When Mo2MnV2Co (space group C2/m) is calculated with r²SCAN, the bulk modulus is 257 GPa.
When Rh substituting for Co (site 1 of 3) in UCo3 (space group C2/m) (1 in 27) is calculated with r²SCAN, the substitution energy is -0.4 eV.
When VSe5 (space group Cmcm) is calculated with MS-B86bl (remark: doubtful: the k-mesh, or the interpolation on it, may be too coarse), the density of states within about 0.4 eV of the Fermi level is 0.151 states/eV per atom.
When the (001) surface of NiWO4 (space group P21/c) (7.5 Å film) is calculated with HSE, the largest spin moment on one atom is 1.727 μB.
When a sheet of HfTaSnSe6 (space group Cm) (1 layer) is calculated with HSE06+D3(BJ), the calculated band gap is 0.0 eV.
We ran r²SCAN on TaW₂Mo (space group Fm-3m) and found that its density of states within about 0.2 eV of the Fermi level is 0.389 states/eV per atom and its mean Fermi velocity is 8.289 10⁵ m/s.
When Co₂PtNiAl₂ (110) (space group P4mm) (5.9 Å film) is calculated with GGA-PBEsol, the density of states within about 0.2 eV of the Fermi level is 0.968 states/eV per atom, the spin polarisation near the Fermi level is -33.05 % and the largest spin moment on one atom is 1.321 μB.
When Sc₃ZrO (space group Cm) is calculated with r²SCAN, the density of states within about 0.4 eV of the Fermi level is 1.026 states/eV per atom.
When ScSe₂ (001) (space group C2/m) (20.9 Å film) is calculated with LDA, the electron affinity is 4.8 eV.
When a neutral F interstitial in RaWF6 (space group R-3m) (24-atom cell) is calculated with GGA-PBEsol (remark: doubtful: it relaxed to a cell whose proportions differ from the given one's by over 8%), the density of states within about 0.4 eV of the Fermi level is 0.885 states/eV per atom.
We ran HSEsol on YZn₂Ge₂ (001) (space group Cmcm) (7.9 Å film) and found that its calculated band gap is 0.0 eV.
When vanadium at the W position in Mg₃WN₄ (space group Pmn2₁) (1 in 4) is calculated with r²SCAN, the substitution energy is 1.5 eV.
We ran TASK on Co₂Ni₆SiGe₃ (space group Pm) and found that its density of states within about 0.4 eV of the Fermi level is 0.553 states/eV per atom.
We ran r2SCAN+D3(BJ) on Se at the S position (SeS) in HfSnS₂Te₂ (space group P-3m1) (1 in 8) and found that its density of states within about 0.4 eV of the Fermi level is 0.177 states/eV per atom.
When Zr₆MnIn₂ (space group P-62m) is calculated with PBEsol+DMFT, the largest lasting moment of a d shell in the paramagnet is 0.221 μB, the largest instantaneous moment of a d shell is 1.991 μB and the mass enhancement of the quasiparticles is 1.031.
We ran r2SCAN+D3(BJ) on the (001) surface of Nb3Ga2C (space group P4132) (5.3 Å film) and found that its work function is 3.7 eV.